r2SCAN gives the (110) facet of orthorhombic ordered Hf0.5Ti0.5GeSi in No. 22 (4.3 Å thick film) a mean nearest-neighbor separation of 2.568 angstrom, a geometric slab thickness excluding atomic radii of 2.904 angstrom and a closest atom–atom distance of 2.464 angstrom.
LDA+SOC gives a 2D form of hexagonal ordered In0.5Ga0.5Se in No. 186 (2-layer-thick film) (remark: doubtful) an ionization energy of 5.9 eV.
r2SCAN+D3(BJ) predicts that a 2D form of monoclinic ordered W0.5Mo0.5Se2 in No. 12 (3-layer-thick film) has an electron affinity (EA) of 4.0 eV.
r2SCAN gives V_Ge^0 (next to 1 Mo, 5 Si and 4 W) in tetragonal ordered W0.5Mo0.5GeSi in No. 99 (24-atom simulation cell, with respect to the elemental phases) a formation energy E_f of 2.2 eV.
HSE06@PBE gives a 2D form of monoclinic ordered Cd0.5Zn0.5Cl2 in No. 12 (1L) an electron affinity (EA) of 3.4 eV.
PBE gives the (0001) surface of KMo3S3 in P63/m (10.9 Å film) (remark: doubtful: it includes the strain energy of another functional's geometry) a surface energy σ of 1.0 J/m^2.
PBE+D3(BJ) predicts that a 2D form of monoclinic Nb1 Sb1 Se4 in No. 10 (1L) has an electron work function of 5.2 eV.
rigid-ion Morse (force field) predicts that the (11-20) facet of trigonal Mg1 O3 Zn2 in No. 156 (4.9 Å thick film) has a surface energy σ of 1.3 J/m^2.
r2SCAN+D3(BJ) predicts that a 2D form of monoclinic ordered In0.5Ga0.5S0.25Se0.75 in No. 8 (2-layer-thick film) has an electron band mass of 0.17 m₀.
vdW-DF-C09 gives Mg_Ti^0 in rhombohedral B2 Mg1 O6 Ti1 in No. 148 (40-atom simulation cell, with respect to the elemental phases) (remark: doubtful: it includes the strain energy of another functional's geometry) a formation energy E_f of 6.2 eV.
PBE+U predicts that Bi_V in orthorhombic Hf1 O4 V1 in No. 31 (substitution level 1/4) has a calculated widest DOS gap near the Fermi level EF of 1.222 eV and a calculated energy gap between occupied and unoccupied states of 1.222 eV.
LDA gives Ti_i^0 in trigonal C4 Si3 Ti1 in No. 156 (32-atom simulation cell, with respect to the elemental phases) (remark: doubtful: it includes the strain energy of another functional's geometry) a formation energy E_f of 2.8 eV.
PET-OMAD-S (machine-learned potential) predicts that a 2D form of Pt1 S1 Se3 Sn1 has a mixing energy relative to isostructural SnPtS4 and SnPtSe4 sheets of 8.905 meV atom⁻¹.
HSE06@PBE gives the (100) surface of HfSnO4 in P-421m (9.7 Å film) an ionization energy of 9.1 eV.
PBE+D3(BJ) gives a sheet of Ga2SbAs in P4mm (1 layer) (remark: doubtful) a mean density of states in a window of roughly ±0.2 eV centred on EF of 0.219 states/eV per atom.
SevenNet-0 (machine-learned potential) gives zinc-blende tin carbide an average volume per atom of 16 Å³ per atom.
PBEsol gives a (100) film of HfTi2 (about 7 Å thick ({111} on the underlying cubic axes)) a mean density of states in a window of roughly ±0.2 eV centred on EF of 1.785 states/eV per atom.
PBEsol gives the (0001) surface of hcp Ag in P63/mmc (4.7 Å film) a surface energy σ of 1.0 J/m^2. Measurements on Ag (Fm-3m) find a mean surface energy of 1.14 J/m² (crystal-vapour).
PBEsol predicts that triclinic ordered In2Te1.5S1.5 in No. 1 (remark: doubtful) has a one-third of the trace of the high-frequency dielectric tensor of 8.805 and a static refractive index n(0) averaged over directions of 2.967.
PBE gives Te substituting for As (site 2 of 2) in Al2PAs in Cm (1 in 12) a lattice parameter a of 13.19 angstrom, a unit cell dimension b of 3.981 angstrom, a unit-cell edge length c of 6.899 angstrom, an average of the 4 shortest interatomic distances from the doping site of 2.701 angstrom and a volumetric strain based on volume per atom of 0.703 %.
PBEsol gives the (110) facet of chalcopyrite magnesium silicon arsenide in No. 122 (8.4 Å thick film) a mean nearest-neighbor separation of 2.387 angstrom, a geometric slab thickness excluding atomic radii of 7.179 angstrom and a closest atom–atom distance of 2.243 angstrom.
vdW-DF-cx predicts that orthorhombic Cu1 Hf1 In1 O4 in No. 74 has a hole effective mass (harmonic mean over directions) of 1.940 m₀.
PBEsol gives a 2D form of ordered Sn0.75Ge0.25Te0.75S0.25Se (remark: doubtful) a mean density of states in a window of roughly ±0.4 eV centred on EF of 0.365 states/eV per atom.
PW91 gives C_N (site 3 of 6) in trigonal Al2 Ga3 In1 N6 in No. 156 (substitution level 1/18) (remark: doubtful: the moment doesn't fit the electron count, so bands are partly filled on this k-mesh) a total magnetic moment per cell of 0.750 Bohr magnetons and a max. atomic spin moment ms of 0.280 Bohr magnetons.